Crystal; Space group; System; Theory; Remark; Result
bare W(110) surface; -; one impact of a neutral 25 eV Xe atom, incident along the normal, on a line that passes 0.87 Å from W at the top and 0.84 Å from W 2.1 Å below the top, slab at 0 K, depths below the host's highest atom, negative above it; r²SCAN molecular dynamics; one trajectory, not a mean; "gain in potential energy (at 273.8 fs) 5.22 eV; gain in potential energy (at 399.8 fs) 6.08 eV"
OsAl; Pm-3m; Cu_{Al} center, rich limits set by the pure elements or spontaneous vacancies, ignoring other compounds; PBEsol on r²SCAN geometries; not checked against measurements; "solution energy (Os-rich, Cu from bulk Cu) 1.29 eV; solution energy (Al-rich, Cu from bulk Cu) 2.00 eV"
rutile tin dioxide; -; Sc_{Sn} center, in its lowest form at each charge; hybrid DFT (HSE06); "the supercell may bias an open shell's anisotropy; not checked against measurements"; "transition level above the valence band top at a hydrostatic volume change of -1.5% (+1/0) 0.300 eV; transition level above the valence band top at a hydrostatic volume change of +1.5% (+1/0) 0.341 eV; transition level above the valence band top at -2% biaxial strain in the (001) plane (+1/0) 0.304 eV; transition level above the valence band top at +2% biaxial strain in the (001) plane (+1/0) 0.355 eV; transition level above the valence band top at -1% strain under uniaxial stress along [100] (+1/0) 0.321 eV; transition level above the valence band top at +1% strain under uniaxial stress along [100] (+1/0) 0.325 eV"
gas-phase protolysis Ti(N(CH3)2)3Cp + HCl → Ti(N(CH3)2)3Cl + CpH; -; -; ωB97X-D3(BJ); -; "Ti-C distance (reacting bond in the first reactant) 2.39 Å; Ti-C Mayer bond order (reacting bond in the first reactant) 1.74; Hirshfeld charge on the Ti in the first reactant 0.44 e; H-Cl distance (reacting bond in the second reactant) 1.28 Å; H-Cl Mayer bond order (reacting bond in the second reactant) 0.99"
Ti2AlN; P63/mmc; vacancy-assisted Sn migration, on Al's site, paired with a vacancy of Al; optB86b-vdW on r²SCAN geometries; "the same calculation in r2SCAN missed its lab check; diffusion in real samples may be far faster"; activation energy of diffusion with equilibrium vacancies (against bulk Al) 3.59 eV
CuAl2; I4/mcm; cleavage on the (001) plane, C16 structure, cut between atomic planes 1.20 Å apart, with Cu outermost on one side and Al on the other; DFT (r2SCAN); -; "rigid separation energy (at a rigid opening of 1.05 Å) 1.600 J/m²; rigid separation energy (at a rigid opening of 1.4 Å) 2.055 J/m²; rigid separation energy (at a rigid opening of 1.9 Å) 2.533 J/m²; rigid separation energy (at a rigid opening of 2.6 Å) 2.900 J/m²; rigid separation energy (at a rigid opening of 3.6 Å) 3.107 J/m²; rigid separation energy (rigidly separated, far apart) 3.188 J/m²"
S/Rh(111) with 4.0 S atoms nm⁻² adsorbed on the originally clean surface; -; reaction 1/2 S2(g) → S(surface), 0.75 nm² cell; RPBE//r²SCAN+rVV10; "r2SCAN+rVV10 missed its lab check; r2SCAN+rVV10's magnetism here may be an artefact"; "mean reaction energy (from zero up to this coverage) -2.52 eV; mean reaction energy (from 1.3 per nm² up to this coverage) -2.47 eV"
vapor-phase ligand metathesis of Hf(CH3O)4 with Zn(C2H5)2 giving Hf(C2H5)(CH3O)3 and Zn(C2H5)(CH3O); -; -; collision-limit rate theory on ωB97M-V//ωB97X-D3(BJ); "not checked against measurements; no saddle was found, and the real rate may be far lower"; "log10 of an upper bound on the reaction probability per collision (100 °C, high-pressure limit) -13.6; log10 of an upper bound on the reaction probability per collision (200 °C, high-pressure limit) -10.4; log10 of an upper bound on the reaction probability per collision (300 °C, high-pressure limit) -8.3; log10 of an upper bound on the reaction probability per collision (400 °C, high-pressure limit) -6.8"
amorphous SiO2 with 4.1 F per nm²; -; "etch step (*O)SiF3 + Cl(g) → *O• + SiClF3(g) (Cl• breaking the last Si-O back bond, from the Si side; once the site has reacted with 1 HF), at a site where one Si atom starts bonded to F at 1.56, F at 1.56, F at 1.57, O at 1.60 Å, 1.45 nm² cell"; RPBE//r²SCAN+rVV10; "not checked against measurements; one patch of a glass that a learned potential made; one site of one small amorphous model; the surface is metastable, as it has a lower form"; desorption energy of the gaseous product -0.17 eV
carbon; Fd-3m; Pd_{C} center, charge -2, spin 1, about C3v symmetry, nucleus: C with 4 C at 1.49 to 1.57 Å, 2.56 Å from the atom with the most spin, mean of 6 alike; hybrid DFT (HSE06); -; "isotropic ¹³C hyperfine coupling a -6.15 MHz; axial ¹³C hyperfine coupling b (A∥ = a + 2b) -0.42 MHz; net spin on the atom (in its Voronoi cell) 0.009 electrons; net s spin on the atom (in its PAW sphere) -0.002 electrons; net p spin on the atom (in its PAW sphere) -0.010 electrons"
amorphous Al2O3 surface with OH at an areal density of 7.2 nm⁻²; -; "N atom (bonded to 2 C and Zr; accepting an H bond from O) of intact adsorbed ZrCp(NMe2)3, coverage 0.45 per nm²"; r²SCAN ΔSCF on r²SCAN+rVV10 geometries; "not checked against measurements; one small patch, and a learned potential made the glass; the surface is metastable, as it has a lower form; at best metastable, as a reacted form is lower; a bond of the surface opens"; "core-level N 1s binding-energy shift (relative to N bonded to 2 C and Zr in gaseous ZrCp(NMe2)3, a mean over 3 such atoms) 0.25 eV; initial-state part of the N 1s shift (relative to N bonded to 2 C and Zr in gaseous ZrCp(NMe2)3, a mean over 3 such atoms) 0.98 eV; final-state (screening) part of the N 1s shift (relative to N bonded to 2 C and Zr in gaseous ZrCp(NMe2)3, a mean over 3 such atoms) -0.73 eV"
clean CoSi2(111) with the surface stacking sequence Si/Co/Si; -; "Cl atom (in Cl3Ta; bonded to Ta, and to Si of the surface) of reacted TaCl5 (split into Cl3Ta (on Co and Si), Cl (on Si) and Cl (on Co and Si)), coverage 0.91 per nm²"; r²SCAN ΔSCF on r²SCAN+rVV10 geometries; "not checked against measurements; other products may be lower"; "core-level Cl 2p3/2 binding-energy shift (relative to Cl bonded to Ta in gaseous TaCl5, a mean over 5 such atoms, after adding the adsorbate-free surface's work function) -2.05 eV; initial-state part of the Cl 2p3/2 shift (relative to Cl bonded to Ta in gaseous TaCl5, a mean over 5 such atoms, after adding the adsorbate-free surface's work function) 0.31 eV; final-state (screening) part of the Cl 2p3/2 shift (relative to Cl bonded to Ta in gaseous TaCl5, a mean over 5 such atoms, after adding the adsorbate-free surface's work function) -2.36 eV"
non-crystalline CaMgSi2O6; -; reaction Ca-O + HF → Ca-F + H-O of one molecule with one Ca-O bond, mean over 3 typical bonds; r²SCAN+rVV10; "this method missed its lab check on reaction energies; a learned potential made the glass; the search is unsure in glasses with a metal; many such bonds gave no path; at some sites the attacked bond doesn't fully break; at some sites it includes a lasting rearrangement of the glass"; reaction energy (from the free gas and the empty glass, negative if favourable) -0.21 eV
Ni2Al3; P-3m1; freestanding 1 nm (11-20) film, 5 atomic layers; RPBE on rescaled r²SCAN geometries; -; density of states at the Fermi level 0.417 states/(eV atom)
rearranged form of amorphous Si3N4 with F and NH; -; one impact of a neutral 50 eV Ar atom, incident at 30° from the normal, on a line that passes 1.59 Å from H 1.0 Å below the top and 1.66 Å from N 1.8 Å below the top, slab at 0 K, depths below the host's highest atom, negative above it; r²SCAN molecular dynamics; "one trajectory, not a mean; a learned potential made the glass"; "gain in potential energy (at 0.8 fs) -0.03 eV; gain in potential energy (at 5 fs) 0.01 eV; gain in potential energy (at 9.2 fs) 0.49 eV; gain in potential energy (at 13.4 fs) 2.26 eV; gain in potential energy (at 17.8 fs) 5.36 eV; gain in potential energy (at 22.4 fs) 9.31 eV"
zinc blende gallium phosphide; F-43m; Ru_{Ga} center, charge +1, atom: P with 1 Ru at 2.27 Å and 3 Ga at 2.41 Å, 2.3 Å from the defect; DFT (r2SCAN); -; "Bader charge of P (ground state) -0.57 e; change in the Bader charge of P (from the perfect crystal) 0.23 e"